Computed values

We ran r2SCAN with HSE06's shift on glassy aluminum yttrium oxynitride (Y/(Al+Y) = 0.46, N/(N+O) = 0.12) (remark: a learned potential made the glass) and found that its computed Tauc gap is 4.53 eV and its refractive index (633 nm) is 1.896.

We ran r2SCAN with HSE06's shift on glassy Al0.73Na0.27O1.23 (remark: a learned potential made the glass) and found that its computed Tauc gap is 5.20 eV and its refractive index (633 nm) is 1.590.